formula; system; functional; remark; result
tetragonal (P42/nmc) Hf0.5Zr0.5O2 with La on 6.25% of the cation sites and compensating vacancies on 1.56% of the O sites; clamped to the polar phase's (111) plane at -2% biaxial strain, in its own lowest orientation, one quasi-random Hf15Zr15La2O63 cell; r2SCAN meta-GGA; "the same calculation in r2SCAN+rVV10 missed its lab check; the tetragonal cell is distorted, and is tetragonal only on average"; "average low-frequency dielectric constant at constant strain 30.0; out-of-plane static permittivity at fixed strain, fourfold axis about 55° from the film normal 30.3; smallest principal component of the clamped static dielectric tensor 19.1; intermediate principal static κ at fixed strain 31.7; greatest principal value of the static relative permittivity tensor at zero strain change 39.2"
Ga-doped monoclinic ZrO2 (P21/c) with Ga on 6.25% of cation sites and charge-compensating vacancies on 1.56% of O sites; clamped to the polar phase's (111) plane at +2% biaxial strain, in its own lowest orientation, one quasi-random Zr30Ga2O63 cell; r2SCAN meta-GGA; "not checked against measurements; functionals disagree widely"; "average low-frequency dielectric constant at constant strain 22.8; clamped static out-of-plane κ for a long axis about 55° and a 2-fold axis about 55° to the film normal, the normal lying in the obtuse angle 22.9; smallest principal component of the clamped static dielectric tensor 19.8; intermediate principal static κ at fixed strain 22.4; greatest principal value of the static relative permittivity tensor at zero strain change 26.0"
polar Pca2₁ phase of Hf0.5Zr0.5O2 with 3.12 cat.% Be and compensating vacancies on 1.56% of O sites; (001) film at 0% biaxial strain, one quasi-random Zr16Hf15BeO63 cell; DFT (PBEsol); not checked against measurements; "average low-frequency dielectric constant at constant strain 23.9; out-of-plane static relative permittivity of the film, strain-clamped 25.0; one third of the trace of the optical dielectric tensor 5.23; ε_a at fixed strain (static, long axis) 20.6; constant-strain static dielectric constant, b-axis component 26.0; ε_c at fixed strain (static, polar axis) 25.0"
Sr-doped monoclinic HfO2 (P21/c) with Sr on 3.12% of cation sites and charge-compensating vacancies on 1.56% of O sites; clamped to the polar phase's (001) plane at -2% biaxial strain, in its own lowest orientation, one quasi-random Hf31SrO63 cell; r2SCAN meta-GGA; not checked against measurements; "average low-frequency dielectric constant at constant strain 17.0; static κ normal to the film at fixed strain, long axis out-of-plane, 2-fold axis in-plane 14.9; one third of the trace of the optical dielectric tensor 4.54; smallest principal component of the clamped static dielectric tensor 14.4; intermediate principal static κ at fixed strain 18.1; greatest principal value of the static relative permittivity tensor at zero strain change 18.5"
monoclinic (P21/c) HfO2 with Sc on 6.25% of the cation sites and compensating vacancies on 1.56% of the O sites; clamped to the polar phase's (001) plane at +3% biaxial strain, in its own lowest orientation, one quasi-random Hf30Sc2O63 cell; r²SCAN+rVV10; not checked against measurements; "average low-frequency dielectric constant at constant strain 17.5; static permittivity normal to the film at fixed strain, with its long axis in the film's plane and its twofold axis in the film's plane 19.1; one third of the trace of the optical dielectric tensor 4.52; smallest principal component of the clamped static dielectric tensor 15.1; intermediate principal static κ at fixed strain 18.3; greatest principal value of the static relative permittivity tensor at zero strain change 19.2"
Y-doped polar orthorhombic (Pca2_1) ZrO2 with Y on 6.25% of cation sites, compensating vacancies on 1.56% and uncompensated vacancies on 3.12% of the O sites; stress-free, one quasi-random Zr30Y2O61 cell; DFT (PBEsol); not checked against measurements; "average low-frequency dielectric constant at constant strain 27.1; one third of the trace of the optical dielectric tensor 5.94; ε_a at fixed strain (static, long axis) 23.2; constant-strain static dielectric constant, b-axis component 28.7; ε_c at fixed strain (static, polar axis) 29.4"
monoclinic (P21/c) HfO2 with Ba on 6.25% of the cation sites and Mo on 6.25% of the cation sites; stress-free, one quasi-random Hf28Ba2Mo2O64 cell; DFT-LDA; -; "average low-frequency dielectric constant at constant strain 22.2; smallest principal component of the clamped static dielectric tensor 18.0; intermediate principal static κ at fixed strain 22.1; greatest principal value of the static relative permittivity tensor at zero strain change 26.4"
polar orthorhombic (Pca21) HfO2; (111) film at +1% biaxial strain; r²SCAN+rVV10; not checked against measurements; "average low-frequency dielectric constant at constant strain 21.8; out-of-plane static relative permittivity of the film, strain-clamped 21.1; one third of the trace of the optical dielectric tensor 4.73; ε_a at fixed strain (static, long axis) 19.3; constant-strain static dielectric constant, b-axis component 23.9; ε_c at fixed strain (static, polar axis) 22.3"
m-Hf0.5Zr0.5O2 (space group P21/c) with substitutional La at 3.12% of cation sites and F at 1.56% of anion sites; stress-free, one quasi-random Zr16Hf15LaO63F cell; DFT (PBEsol); -; "average low-frequency dielectric constant at constant strain 19.7; smallest principal component of the clamped static dielectric tensor 16.2; intermediate principal static κ at fixed strain 20.6; greatest principal value of the static relative permittivity tensor at zero strain change 22.4"
TiO2 with a rutile-type crystal structure; (101) film at +1% biaxial strain, space group P21/c, the ideal rutile cell's axes, single domain at 0 K and fixed strain; DFT-LDA; "the same calculation in r2SCAN+rVV10 missed its lab check; undoped rutile TiO2 comes out much too soft"; "average total (electronic + ionic) dielectric constant 425; zero-frequency dielectric constant for E ⊥ film plane 404; static relative permittivity along the a axis 314; zero-frequency dielectric constant for E ∥ b 319; static ε_r along c 640"
lanthanum- and fluorine-doped tetragonal ZrO2 (space group P42/nmc) with La on 3.12% of the cation sites and F on 1.56% of the anion sites; stress-free, one quasi-random Zr31LaO63F cell; DFT-LDA; the same calculation in r2SCAN+rVV10 missed its lab check; "average low-frequency dielectric constant at constant strain 41.0; smallest principal component of the clamped static dielectric tensor 21.1; intermediate principal static κ at fixed strain 50.0; greatest principal value of the static relative permittivity tensor at zero strain change 51.8"
perovskite BaZrO3; (001) film at -3% biaxial strain, space group I4/mcm, pseudocubic axes a ≤ b, single domain at 0 K and fixed strain; DFT-LDA; not checked against measurements; "average total (electronic + ionic) dielectric constant 40.5; zero-frequency dielectric constant for E ⊥ film plane 64.4; static relative permittivity along the a axis 28.6; zero-frequency dielectric constant for E ∥ b 28.7; static ε_r along c 64.4"